DFT results

Mn substituting for Cu at the (112)[11̄0] symmetric tilt grain boundary in θ-CuAl₂ (1.21 solutes per nm² of boundary) was studied in RPBE (remark: not checked against measurements; may include another fault beside the boundary; a lower structure may exist), where its E_seg at the most stable site vs. the same site type in bulk CuAl₂ (negative if bound) equals -0.46 eV.